First-principles data

| crystal | system | method | remark | result |
|---|---|---|---|---|
| a-Si2N2O surface with 1.7 NH2 nm⁻², 3.4 OH nm⁻² and 3.4 NH nm⁻² | methoxo(methyl)bis(methylcyclopentadienyl)hafnium adsorbed, 1.18 nm² supercell | r2SCAN+rVV10 | one patch of a glass that a learned potential made; the slab has a lower form | nearest-neighbor distance from the molecule's O to surface H 1.97 angstrom; net charge of the adsorbed molecule by Bader charge analysis 0.02 e |
| amorphous HfO2 surface bearing 6.7 OH groups per nm² | HfCl4 adsorbed on a full inhibitor layer of 1-hexyne (bound by BuCCH + OH* → C6H9* + H2O; 5.0 per nm²), 1.19 nm² supercell | HSE06-D3(BJ)//r2SCAN+rVV10 | not checked against measurements; one patch of a glass that a learned potential made | ΔE_ads for the molecularly adsorbed state (negative = stable) -0.52 eV |
| bare ruthenium(0001) | reaction Si(NCO)4 → Si(NCO)3* + NCO*, 1.01 nm² supercell | rev-vdW-DF2//r2SCAN+rVV10 | r2SCAN+rVV10 missed its lab check on barriers; a lower path may exist | ΔE‡ (from the adsorbed state) 0.94 eV; E_TS relative to the separated reactants -1.44 eV |
| amorphous Al2O3 surface bearing 7.2 OH groups per nm² | reaction O-H* + Si3H8 → O-SiH(SiH3)2* + H2, 1.11 nm² supercell | optB88-vdW//r2SCAN+rVV10 | r2SCAN+rVV10 missed its lab check on barriers; a higher saddle may lie on the way; an unconfirmed saddle; one patch of a glass that a learned potential made; other bonds change too; the slab has a lower form | E_TS relative to the separated reactants 0.29 eV |